Calculated properties

Formula, Symmetry, Case, Theory, Remark, Effective mass of electrons [m₀]
rhombohedral Li2TaAsO6, "R-3, No. 148", -, revTPSS, -, 0.67
monoclinic Mg2SnGeN4, "Pc, No. 7", "uniaxial [001] strain of +2%, laterally clamped", GGA-PBE, -, 0.20
trigonal Sc3C2Br, "P-3m1, No. 164", lattice parameters set to Sc3C2Cl values, GGA-PBEsol, -, 0.26
rhombohedral Li2TaNbO6, "R-3, No. 148", +2.4% [1-100] uniaxial strain, GGA-PBE, doubtful, 0.62